Simulation summary

CaCrO3 (space group P-1)
functional: HSE06
calculated energy band gap: 2.07 eV

GaZn2La8 (space group C2/m, no. 12)
functional: r2SCAN
shortest La–Zn distance: 3.14 angstrom
shortest La–Ga distance: 3.18 angstrom

YSbBr6 (space group C2, no. 5)
functional: r2SCAN+rVV10
mean Bader atomic volume of yttrium: 14.7 Å3
mean Bader atomic volume of antimony: 20.1 Å3
mean Bader atomic volume of bromine: 39.1 Å3

NiZr5Sb3 (space group P63/mcm, no. 193)
functional: r2SCAN
4d orbital population per Zr atom (occupied states): 3.3
Zr 4d-band center vs. E_F (occupied states): -2.06 eV
3d orbital population per Ni atom (occupied states): 8.8
Ni 3d-band center vs. E_F (occupied states): -2.06 eV
5s orbital population per Sb atom (occupied states): 1.5
Sb 5s-band center vs. E_F (occupied states): -10.27 eV